Within r2SCAN+rVV10, a neutral sulfur vacancy defect (Vac_{S}) (site 2 of 2) in Ta₆CoC₃S₆ (C2/m) (32-atom cell) is found to have an electronic DOS in a window of about ±0.4 eV centered on the Fermi energy of 0.277 states/eV per atom, a DOS spin polarization near E_F of -10.80 %, a M_tot per cell of 3.838 μ_B and a largest atomic spin magnetic moment of 1.824 μ_B.